{"compound": "SiI4 adsorbed on Ru/Si-terminated CsCl-type RuSi(110)", "method": "r2SCAN+rVV10//rev-vdW-DF2", "remark": "the same calculation in rev-vdW-DF2 missed its lab check on binding energies; a pose with a barely broken bond is lower; some starts fell apart, so it may be short-lived", "free energy of adsorption with harmonic vibrational contributions at 200 °C and 10 Pa [eV]": -0.08, "free energy of adsorption with harmonic vibrational contributions at 300 °C and 10 Pa [eV]": 0.18, "free energy of adsorption with harmonic vibrational contributions at 400 °C and 10 Pa [eV]": 0.43}
{"compound": "Ge(111), with one H on each top Ge atom", "system": "etch step (*Ge)3GeH + HCl(g) → (*Ge)3GeCl + H2(g) (HCl replacing H), 1.25 nm² cell", "method": "rev-vdW-DF2//r2SCAN+rVV10", "remark": "r2SCAN+rVV10 missed its lab check on barriers", "E_a (from the adsorbed state) [eV]": 1.04, "transition-state energy minus the sum of the isolated reactant energies [eV]": 0.88, "backward barrier from the surface-bound products [eV]": 1.71, "overall E_a (max. rise from any state to a later one, incl. desorption) [eV]": 1.04}
{"compound": "elementary step SiHF₃* → SiHF₂* + F* over the silicon-terminated (021) facet of C49-phase TiSi₂ (axis convention a < c < b)", "method": "optB88-vdW//rev-vdW-DF2", "remark": "not checked against measurements", "surface reaction energy ΔE, each adsorbate in its own cell [eV]": -0.32}
{"compound": "SiO₂(101) (α-cristobalite, single SiOH: 4.9 nm⁻²)", "system": "C atom (in C16H41N4Nb; bonded to 2 H, N and C; C-N 1.46 Å, C-C 1.53 Å; one of 5 alike) of reacted Nb(NtBu)(NEt2)3 (turned into C16H41N4Nb (with H2 from the slab, on O)), at a coverage of 0.61/nm²", "method": "r2SCAN on r2SCAN+rVV10 geometries", "remark": "other products may be lower", "Bader charge on C in the ground state [e]": 0.40, "final-state partial charge on C from Bader analysis, including the charge of the core hole [e]": -0.74, "increase in the adsorbate's Bader electron population with the core hole (an overestimate of the charge transfer)": 0.12, "spread of the C 1s initial-state shifts across like atoms (highest minus lowest) [eV]": 0.36}
{"compound": "bismuth grain boundary diffusion in fcc copper at the Σ9 (221)[11̄0] symmetric tilt GB", "method": "r2SCAN", "remark": "this method missed its lab check; may depend on the cell's width", "E_a along [114̄], with any defect formation energy included [eV]": 1.69, "activation energy in the easiest direction minus the bulk value [eV]": -0.35, "activation energy of the triple product sδD_gb minus that of bulk diffusion (easiest direction) [eV]": -1.47}
{"compound": "AlN(10-10), with one F on each top Al and one H on each top N", "system": "etch step *NH + HF(g) → F (on 1 Al) + *NH-H (HF splitting its H-F bond), 0.93 nm² cell", "method": "r2SCAN+rVV10", "remark": "the product has a lower form", "change in surface-normal dipole per cell with products adsorbed vs. the pre-reaction surface (outward positive) [e Å]": -0.12}
{"compound": "Al(NEt2)3 adsorbed on hydroxylated α-Al2O3(0001), with 15.3 bridging OH per nm²", "system": "coverage 0.73 per nm², intact", "method": "RPBE-D3//r2SCAN+rVV10", "remark": "not checked against measurements; counts from the monomer, though the vapour can be largely dimers; a bond of the surface opens", "E_ad (negative values indicate attraction to the surface) [eV]": -1.62}
{"compound": "interstitial H in a non-crystalline In-Ga-Zn mixed oxide (In:Ga:Zn = 3:1:1 by moles of metal)", "system": "S7 (168-atom structural model)", "method": "HSE06", "remark": "a learned potential made the glass; not checked against measurements; the RPA puts such levels lower in energy", "level depth E_C − ε(+1/-1) with each charge at its own most stable site (charge -1 limited to the hydride form) [eV]": -1.17, "depth of the thermodynamic transition level ε(+1/-1) below the CBM, using the most stable site for each charge [eV]": -0.81}
{"compound": "bare (0001) face of ruthenium", "system": "TiCl4 adsorbed on a full inhibitor layer of bis(dimethylamino)dimethylsilane (bound by SiMe2(NMe2)2 → SiC6H17N2* + ½ H2; 1.9 per nm²), less one molecule per cell,, 1.57 nm² periodic slab model", "method": "optB88-vdW//r2SCAN+rVV10", "remark": "not checked against measurements", "molecular adsorption energy (negative if bound) [eV]": -3.05}
{"compound": "reaction SiHF₂Cl(g) → SiHFCl(g) + F(g)", "method": "ωB97M-V//ωB97X-D3(BJ)", "remark": "not checked against measurements", "0 K bond dissociation energy [eV]": 6.84}
{"compound": "gas-phase reaction AlH(CH3)I → Al(CH3) + HI", "method": "r2SCAN+rVV10//PBE0-D3(BJ)", "remark": "the same calculation in ωB97M-V missed its lab check on main-group barriers; the saddle lies below the separated products", "enthalpy of activation at 298 K for a single step [kJ/mol]": 236.2}
{"compound": "short-circuited capacitor of tetragonal P4mm PbTiO₃(001) with Co-terminated CoAl(001) electrodes", "system": "17 cation planes thick, ending in PbO, CsCl-type CoAl strained to fit the film, abrupt single-domain model, at the interface that the polarization points away from", "method": "r2SCAN+rVV10", "remark": "not checked against measurements", "distance between the film's outermost cation plane and the first electrode plane [Å]": 2.36, "first-layer buckling of the electrode [Å]": 0.22, "net Bader charge on the half of the electrode adjacent to the interface [e/nm²]": 2.09, "mean Bader charge q_Bader of the film's outermost O [e]": -1.16, "maximum height of the film's O atoms above its outermost cation plane [Å]": 0.46}